zinc blende InP (space group F-43m), As on the In site, total magnetization (μB): 0 for q = +2, 1 for q = +1 | HISS (remark: such values missed their lab check) | relaxation energy (charge +2, from the geometry of charge +1): 0.30 eV | Huang Rhys factor (charge +2, from the geometry of charge +1): 11 | effective phonon energy (charge +2, along the +2/+1 configuration coordinate): 26 meV | relaxation energy (charge +1, from the geometry of charge +2): 0.30 eV | Huang Rhys factor (charge +1, from the geometry of charge +2): 12 | effective phonon energy (charge +1, along the +2/+1 configuration coordinate): 25 meV
hexagonal GaN, B on the Ga site paired with Cd on the Ga site, energetically preferred configuration in each charge state | HSEsol (remark: not checked against measurements) | relaxation volume (charge 0): -4.7 Å³ | slope of the formation energy with tensile biaxial strain in the (001) plane (charge 0): 96 meV/% | slope of the formation energy with tensile strain under uniaxial stress along [100] (charge 0, minimum over orientations): 14 meV/% | slope of the formation energy with tensile strain under uniaxial stress along [100] (charge 0, maximum over orientations): 61 meV/%
zinc blende GaP (space group F-43m), H in an interstitial position, spin magnetic moments of 1 and 0 μB in charge states 0 and -1, respectively, metastable in charge state 0 | HISS (remark: one charge is never the lowest (negative U)) | mass-weighted displacement ΔQ between the charge states (0/-1): 4.83 amu^½ Å | largest displacement of an atom between the charge states (0/-1): 0.53 Å
amorphous In2O3, O atom (neighbours In at 2.08 Å (which has 5 O), In at 2.16 Å (6 O), In at 2.20 Å (4 O), In at 2.24 Å (5 O); 2.52 Å from the defect) at interstitial H (charge -1; as H on metal; nearest metals In at 1.9 Å, In at 2.0 Å, In at 2.9 Å, In at 3.3 Å and In at 3.4 Å) | HSE06 on r2SCAN geometries (remark: such values missed their lab check; a learned potential made the glass; the structure isn't a minimum in HSE06; usually not the lowest form at this charge) | quadrupole coupling C_Q of ¹⁷O: 1.66 MHz | field-gradient asymmetry η: 0.49
hydroxylated monoclinic ZrO2(-111), with 4.5 bridging OH per nm², C atom (bonded to 2 H, C and P) of intact adsorbed BuPO3H2, coverage 0.75 per nm² | r2SCAN ΔSCF on r2SCAN+rVV10 geometries (remark: its lab check passed, but had no case like this; at best metastable, as a reacted form is lower) | core-level C 1s binding energy (from the vacuum level of the adsorbate-free surface, calibrated to one measured line): 290.00 eV
O_i in amorphous InGaZnO4, at a site where it rests at charge 0 as a peroxide ion, with O bonded to Ga at 1.86 Å, and O bonded to Zn at 2.01 Å, In at 2.15 Å | HSE06 (remark: a learned potential made the glass; not checked against measurements, and a related check on crystals missed; a single hole may be bound too weakly; one site in one model; includes a lasting rearrangement of the glass; a lower form of another sort isn't counted) | transition level below conduction band (-1/-2): 1.74 eV | transition level above valence band (-1/-2): 0.83 eV
bilayer of α-In2Se3-type In2Te3 (fourfold side down) on α-In2Se3-type In2Te3 (fourfold side up) sliding from AcBbA BaAcB to AcBbA CbBaC stacking, anion positions in capital letters, lowest atomic plane first | rev-vdW-DF2 (remark: not checked against measurements; sensitive to the choice of valence shells) | interlayer binding energy (in AcBbA CbBaC stacking): 16.41 meV/Å²
ZrN (space group Fm-3m), vacancy-mediated Os diffusion, at a N lattice site with a paired N vacancy, rich limits bounded by the pure elements or by spontaneously forming vacancies, no competing compounds included | PBEsol on r2SCAN geometries (remark: the same calculation in r2SCAN missed its lab check; diffusion in real samples may be far faster) | activation energy of diffusion with equilibrium vacancies (Zr-rich): 3.13 eV | activation energy of diffusion with equilibrium vacancies (N-rich): 6.11 eV
HF2⁻-induced splitting of Zr(OH)F2-OZr(OH)3 (ZrO2 model cluster) at its Zr–O bond under aqueous conditions, microsolvated by 3 extra waters, 1 mol/L etchant, metal binds the entering ligand first | LC-ωPBE-D3(BJ)/SMD//B3LYP-D4 (remark: this method missed its lab check; the metal has fewer neighbors than in many solids, so may react far more easily than its film; the metal may hold too few waters; ωB97M-V's barriers on metals are below measured ones; forms with a further bridge, which can be much lower, were left out) | Gibbs energy barrier at 25 °C (largest rise from the reactants or any minimum reached first): 48.2 kJ/mol | log10 of the Eyring rate per bond in s⁻¹ (25 °C, 1 mol/L of etchant): 4.4
a-GaZnO (Ga:Zn = 5:1), O atom (neighbours Ga at 1.88 Å (which has 5 O), Zn at 1.91 Å (4 O), Ga at 2.01 Å (5 O)), pristine, quenched model 3 | r2SCAN ΔSCF (remark: not checked against measurements; a learned potential made the glass) | core-level O 1s binding-energy shift (relative to its element's mean in the defect-free film): -0.77 eV
GaSb (space group F-43m), compressive loading in the [110] direction, uniaxial stress state | r2SCAN | true compressive stress (at 0.8% compressive strain): 0.72 GPa | true compressive stress (at 2% compressive strain): 1.89 GPa | true compressive stress (at 4% compressive strain): 3.99 GPa | true compressive stress (at 6% compressive strain): 6.26 GPa | true compressive stress (at 8% compressive strain): 8.68 GPa | true compressive stress (at 10% compressive strain): 11.3 GPa
a-InGaO (In:Ga = 1:1), O atom (of a hydroxyl; neighbours Ga at 1.88 Å (which has 4 O), In at 2.12 Å (6 O); H at 0.994 Å; 0.99 Å from the defect) at interstitial H (charge +1; as a hydroxyl; nearest metals Ga at 2.5 Å, In at 2.7 Å, In at 2.7 Å, Ga at 2.8 Å and In at 3.1 Å) | r2SCAN (remark: not checked against measurements; a learned potential made the glass; without the cell's charged background, about 0.2 eV higher per unit of positive charge; with the core hole its sign may differ) | initial-state O 1s binding-energy shift (relative to its element's mean in the defect-free film): 0.28 eV | initial-state O 1s binding-energy shift (relative to the same atom without the defect): 0.70 eV